Computed values

1. PtAl2 (space group Fm-3m), fluorite-type structure, in uniaxial strain normal to (100), lateral lattice held: r²SCAN small-strain longitudinal modulus 191 GPa